DFT results

When a surface Pd atom (bonded to H and 9 Pd; level with the adsorbate-free surface's top heavy atom; one of 3 alike) beside the adsorbed product of the step NH3 → NH2* + H* (NH3 dissociates at a bond to H) on adsorbate-free Pd (111) facet (adsorbed at a surface density of 0.95 × 10¹⁴ per cm²) is calculated with r²SCAN ΔSCF on r²SCAN+rVV10 geometries (remark: the product may have lower forms), the core-level Pd 3d5/2 binding energy (from the Fermi level, calibrated to one measured line) is 335.06 eV, the core-level Pd 3d5/2 binding-energy shift (relative to the substrate's own line) is -0.03 eV, the initial-state part of the Pd 3d5/2 shift (relative to the substrate's own line) is -0.30 eV and the final-state (screening) part of the Pd 3d5/2 shift (relative to the substrate's own line) is 0.27 eV.

We ran HSE06-D3//r²SCAN+rVV10 on acetic acid adsorbed on α-cristobalite SiO2(101) with 4.9 NH2 per nm² (molecular adsorption, coverage 0.61 nm⁻²) (remark: not checked against measurements; the surface is metastable, as it has a lower form) and found that its adsorption energy (negative if bound) is -0.79 eV.

We ran DD-r²SCAN on an O vacancy defect (Vac_O) in α-quartz GeO2 (P3121) (N↑ − N↓ equivalent to 0 μB at q = +2 and 1 μB at q = +1) (remark: one charge is never the lowest (negative U); one vibration describes it poorly; an unsure charge correction; from an extrapolated curve; such values missed their lab check) and found that its Huang Rhys factor (charge +1, from the geometry of charge +2) is 180.

We ran BEEF-vdW on rev-vdW-DF2 geometries on an ordered monolayer of the silanetriol C12H28O3Si (O-H* + R-Si(OH)3 → O-Si(OH)2R* + H2O, R = dodecyl) on hydroxylated monoclinic HfO2(-111) with 2.3 terminal and 2.3 bridging OH per nm² (molecules packed at 4.58 per nm², 2 to a cell) (remark: not checked against measurements; the silanes aren't cross-linked) and found that its reaction energy per molecule (from the uncoated surface and the gas, negative if favourable) is -1.02 eV.

We ran r2SCAN meta-GGA on a complex of a Be-on-B substitution and a C-on-B substitution (Be_B–C_B) in hexagonal BN (at the measured lattice, charge -1, Cs symmetry, atom: the defect's C, with 3 N as neighbours) and found that its single-atom (Einstein) wavenumber (stiffest axis, with all other atoms held) is 1189 cm-1, its single-atom (Einstein) wavenumber (middle axis, with all other atoms held) is 1096 cm-1 and its single-atom (Einstein) wavenumber (softest axis, with all other atoms held) is 99 cm-1.

We ran r2SCAN meta-GGA on Sn replacing Zn near the interface of an amorphous Al2O3 layer on amorphous InGaZn4O7 (distance to interface 2 = 1.4 Å, in a-InGaZn4O7, O coordination number 4) (remark: one site in one model; shallow levels aren't counted; includes a wider rearrangement of the stack) and found that its stable charge with the Fermi level at the VBM of amorphous InGaZn4O7 is 2 e and its stable charge with the Fermi level at the CBM of amorphous InGaZn4O7 is 0.00 e.

We ran r²SCAN on HSE06 geometries on C on O's site next to Si on Zr's site in monoclinic ZrO2 (P21/c) (charge -1, spin 1/2, on the O site with 4 Zr at a mean 2.21 Å, about C1 symmetry, nucleus: Zr with 6 O at 2.03 to 2.35 Å and 1 C at 2.35 Å, 2.35 Å from the atom with the most spin) (remark: this charge is never the stable one; the isotropic part is numerically unsure by about 3 MHz; the isotropic part lacks core polarization; in a test radical the isotropic part was over 25% off the all-electron value) and found that its isotropic ⁹¹Zr hyperfine coupling a is -8.29 MHz.

We ran HSE06 hybrid DFT on tetragonal (P42/nmc) Hf0.25Zr0.75O2 with Ba on 3.12% of the cation sites and compensating vacancies on 1.56% of the O sites (stress-free, one quasi-random Zr24Hf7BaO63 cell) (remark: the same calculation in r2SCAN+rVV10 missed its lab check; the tetragonal cell is distorted, and is tetragonal only on average) and found that its mean static permittivity (at fixed strain) is 33.1, its lowest principal static permittivity (at fixed strain) is 21.2, its middle principal static permittivity (at fixed strain) is 34.7 and its highest principal static permittivity (at fixed strain) is 43.4.

We ran DD-r²SCAN on a complex of the C self-interstitial and O in an interstitial position (C_i–O_i) in 4H-SiC (N↑ − N↓ equivalent to 0 μB at q = +2 and 1 μB at q = +1) and found that its transition level above valence band (+2/+1) is 1.21 eV and its transition level below conduction band (+2/+1) is 2.29 eV.

We ran HSE06 hybrid DFT on a complex of a Li-on-Ga substitution and Li in an interstitial position (Li_Ga–Li_i) in α-GaN (charge +1, spin 1, about Cs symmetry, nucleus: Ga with 4 N at 1.92 to 1.94 Å, 1.94 Å from the atom with the most spin, mean of 2 alike) and found that its quadrupole coupling eQVzz/h of ⁶⁹Ga is 14.3 MHz, its field-gradient asymmetry η is 0.42, its net spin on the atom (in its Voronoi cell) is -0.007 electrons, its net s spin on the atom (in its PAW sphere) is -0.006 electrons, its net p spin on the atom (in its PAW sphere) is -0.012 electrons and its net d spin on the atom (in its PAW sphere) is 0.009 electrons.

When Hf migration by the interstitial mechanism in α-Al2O3 (R-3c) (path: the lowest for long-range travel along one line, charge +2) is calculated with GGA-PBEsol (remark: not checked against measurements), the migration barrier is 2.52 eV, the migration volume (positive if pressure raises the barrier) is 0.8 Å³, the slope of the migration barrier with tensile biaxial strain in the (001) plane is -74 meV/%, the slope of the migration barrier with tensile strain under uniaxial stress along [100] (minimum over orientations) is -89 meV/% and the slope of the migration barrier with tensile strain under uniaxial stress along [100] (maximum over orientations) is 28 meV/%.

We ran r²SCAN+rVV10 on the reaction Ge-Ge + H2 → Ge-H + H-Ge of one molecule with one Ge-Ge bond in amorphous GeSe (at one 2.52 Å bond picked as typical, with the attacked Ge bonded to 4 Ge, and the leaving Ge to 2 Se and 2 Ge at angles of 85°, 114° and 120° to the bond, with the molecule beside it, before it reacts) (remark: a learned potential made the glass) and found that its Bader charge of the attacked Ge is 0.08 e, its Bader charge of the leaving Ge is 0.54 e, its Bader charge of the molecule's attacking H is -0.02 e and its Bader charge of the transferred H is -0.02 e.